DFT results

Within SevenNet-l3i5+D3(BJ) (machine-learned potential), rhombohedral MnFe2Al [R-3m] is found to have a volume of 11 Å3/atom.
Within PET-OMat-S (machine-learned potential), monoclinic ordered Hf0.5Ti0.5O2 [Pc] is found to have a volume of 11 Å3/atom.